Simulation summary

Formula, Space group, Case, Theory, Surface energy [J/m2]
Ca6Au5Sb, #71, (001) surface, DFT-r2SCAN, 0.63
OsSiTe, #31, (110) surface, r2SCAN+rVV10, 1.29